| formula | case | theory | remark | net Rh gain per ALD cycle at a substrate temperature of 400 °C [atoms/nm²] |
|---|---|---|---|---|
| CpRh(η4-C4H6)/O$_{2}$ thermal ALD process for Rh on Rh(111) | doses: 10 Pa for 2 s then 100 Pa for 10 s, with 5 s purges | a mean-field microkinetic model on RPBE//rev-vdW-DF2 (worse than guessing on published processes) | this model missed its lab check; the precursor already loosens a ligand as it lands; the model has no sink for the precursor's carbon, so any that stays limits growth; no growth of Rh; that may be false, as this functional puts deposition too far uphill; the outcome rests on a by-product's vapour pressure, which is very unsure | -0.078 |